DFT results

Crystal & Symmetry & Functional & Result \\
\hline
Ca$_{2}$PtO$_{4}$ & Pbam, orthorhombic & r2SCAN & E$_{f}$ -2.2 eV atom⁻¹ \\
HgAs2 & P-3m1 & r²SCAN+rVV10 & bulk elastic modulus 27 GPa \\
RbWO$_{3}$ & P6$_{3}$/mmc, hexagonal & r²SCAN+rVV10 & bulk elastic modulus 115 GPa \\
TiNb$_{13}$ReB$_{30}$(0001) surface & P$\bar{6}$m2, hexagonal & r2SCAN & surface energy per unit area 2.5 J/m2 \\